DFT results

r2SCAN on r2SCAN+rVV10 geometries run on bare non-crystalline Al2O3, surface O atom (bonded to 2 Al; 1.2 Å below the surface's top heavy atom; one of 4 alike) (remark: one small patch, and a learned potential made the glass) finished: Bader charge of O (ground state) = -1.62 e, Bader charge of O (with the core hole, counting its charge) = -0.88 e, range of the initial-state O 1s shifts over the like atoms (highest less lowest) = 0.75 eV
DFT-r2SCAN run on amorphous InGaZnO4, O atom (bonded to 2 In and 2 Zn; 3.81 Å from the defect) at interstitial H (charge +1; as a hydroxyl; nearest metals Zn at 2.2 Å, In at 2.5 Å, In at 2.6 Å, Ga at 2.6 Å and In at 2.7 Å) (remark: not checked against measurements; a learned potential made the glass; without the cell's charged background, about 0.2 eV higher per unit of positive charge; with the core hole its sign may differ) finished: initial-state O 1s binding-energy shift (relative to its element's mean in the defect-free film) = -0.24 eV, initial-state O 1s binding-energy shift (relative to the same atom without the defect) = 0.14 eV
LAK run on LiPd2Sn (space group Fm-3m) (remark: not checked against measurements; the lattice has imaginary phonons at 295 K in one or more functionals) finished: product ρλ of resistivity and mean free path (constant mean free path) = 8.27 ×10⁻¹⁶ Ω m²
PBE0-D3(BJ)//ωB97X-D3(BJ) run on gas-phase dissociation FeCp(OH) → Fe(OH) + Cp (remark: not checked against measurements; a ground state's spin is unsure) finished: bond dissociation energy at 0 K = 3.54 eV
DLPNO-CCSD(T)/CBS//B3LYP-D4 plus ωB97M-V/SMD solvation run on aqueous reaction H3PO4 + Sn(OH)3(OSi(OH)3) → Si(OH)3(OP(O)(OH)2) + Sn(OH)4, undissociated solutes at 1 mol L⁻¹ in pure water, no explicit solvent molecules (remark: checked against only a few measurements) finished: Gibbs energy of reaction at 25 °C = 0.4 kJ/mol
PBE0-D3(BJ) run on gas-phase reaction ZrCl3(OSiMe3) → ZrCl3 + OSiMe3 (remark: not checked against measurements) finished: bond dissociation enthalpy at 298 K = 545.9 kJ/mol, reaction entropy at 298 K and 1 bar = 179 J/(mol K)
CCSD(T)//ωB97X-D3(BJ) run on gaseous SeF6, name: selenium hexafluoride (remark: not checked against measurements; a large triples correction) finished: vertical ionization energy = 15.94 eV
detailed balance with unit sticking on rev-vdW-DF2 run on N2O* on Cu(111) (remark: this method missed its lab check on binding energies) finished: log10 of the desorption rate constant in s⁻¹ (200 °C) = 12.8, log10 of the desorption rate constant in s⁻¹ (300 °C) = 12.9, log10 of the desorption rate constant in s⁻¹ (400 °C) = 13.0
r2SCAN on r2SCAN+rVV10 geometries run on bare TiN(100), Si atom (bonded to 4 H, and to N of the surface) of intact adsorbed SiH4, coverage 0.86 per nm² finished: Bader charge of Si (ground state) = 2.71 e, Bader charge of Si (with the core hole, counting its charge) = 1.81 e, adsorbate's gain of Bader electrons with the core hole (which overstates the charge transfer) = 0.77
scalar-relativistic r2SCAN run on an isolated pair of neutral Na and Cd atoms, lowest electronic state found, spin-unrestricted finished: net number of unpaired spins (0.5 Å apart) = 1, net number of unpaired spins (0.6 Å apart) = 1, net number of unpaired spins (0.7 Å apart) = 1, net number of unpaired spins (0.8 Å apart) = 3, net number of unpaired spins (0.9 Å apart) = 3, net number of unpaired spins (1 Å apart) = 3
DFT-r2SCAN run on moly disilicide (space group I4/mmm), Zn_{Mo} finished: relaxation volume (225-site supercell) = 3.3 Å³, distance from the defect atom to the nearest Si atom = 2.67 Å, Bader charge of the Zn defect atom = 0.32 e
HSE06-D3(BJ)//r2SCAN+rVV10 run on α-cristobalite SiO2(101) with 4.9 Si-H per nm², reaction Si-H* + Ru(tmm)(CO)3 → Si-Ru(CO)3(tmm·H)* (Ru(tmm)(CO)3 = tricarbonyl(trimethylenemethane)ruthenium), 1.63 nm² cell (remark: r2SCAN+rVV10 missed its lab check on barriers) finished: activation barrier (from the adsorbed state) = 2.57 eV, transition-state energy (relative to the separated reactants) = 2.07 eV